First-principles data

GaN with dual cation substitution by Zn (16.7%) and Zr (16.7%) in the layered-hexagonal (h-BN-type) phase, layers held planar, -2% biaxial strain relative to the wurtzite phase's (0001) plane, one Ga32Zn8Zr8N48 SQS cell by r²SCAN (remark: not checked against measurements) => energy relative to the wurtzite film 449.2 meV per formula unit
layered hexagonal Al0.75Sc0.25N held planar, containing substitutional oxygen on 6.25% of anion sites compensated by vacancies on 2.08% of cation sites, -2% biaxial strain relative to the wurtzite phase's (0001) plane, one Al35Sc12N45O3 SQS cell by LDA (remark: not checked against measurements) => energy relative to the wurtzite film 385.6 meV per formula unit
layered hexagonal (held flat) AlN with Mg on 8.33% of the cation sites and Hf on 8.33% of the cation sites, clamped to the wurtzite phase's (0001) plane at -3% biaxial strain, one quasi-random Al40Mg4Hf4N48 cell by r²SCAN (remark: not checked against measurements) => energy relative to the wurtzite film 561.7 meV per formula unit
layered hexagonal (held flat) AlN with Hf on 6.25% of the cation sites and compensating vacancies on 2.08% of the cation sites, clamped to the wurtzite phase's (0001) plane at -2% biaxial strain, one quasi-random Al44Hf3N48 cell by r²SCAN+rVV10 (remark: not checked against measurements) => energy relative to the wurtzite film 499.8 meV per formula unit
AlN with dual cation substitution by Ca (8.33%) and Zr (8.33%) in the layered-hexagonal (h-BN-type) phase, layers held planar, -1% biaxial strain relative to the wurtzite phase's (0001) plane, one Al40Ca4Zr4N48 SQS cell by HSE06 on r²SCAN+rVV10 geometries (remark: not checked against measurements) => energy relative to the wurtzite film 426.6 meV per formula unit